LC-ωPBE-D3(BJ)/SMD//B3LYP-D4 with no outer waters run on the aqueous equilibrium [Bi(NH3)(H2O)7]³⁺ + NH3 ⇌ [Bi(NH3)2(H2O)6]³⁺ + H2O (remark: the same calculation in ωB97M-V/SMD missed its lab check; the method's mean absolute error on like measurements is 8.8 log units) finished: decadic logarithm of the complexation constant at 25 °C = 5.6